ikunolite (Bi$_4$S$_3$) [R-3m, rhombohedral] by optB86b-vdW => formation enthalpy -0.27 eV per atom